Calculated properties

At the r2SCAN+rVV10 level, the etch step *RuO3 + *O → RuO4(g) (the Ru is an adatom, and takes O from the terrace) on Ru(10-10) whose terrace holds 1.1 O atoms per nm² (0.92 nm² surface cell) (remark: r2SCAN+rVV10's magnetism here may be an artefact; the saddle may be that of another motion) shows a r(Ru-O) at the TS, bond formed of 3.14 angstrom and an ω$_{imag}$ at the TS, lower bound on its absolute value of 176 1/cm.